Crystal, System, Functional, Remark, Lowest segregation energy relative to the same kind of site in bulk NiAl (negative if bound) [eV]
Mg_Ni substitution at the Σ3 (112)[1-10] STGB in CsCl-type NiAl, boundary loaded with 1.24 solute atoms per nm², RPBE, not checked against measurements, -0.43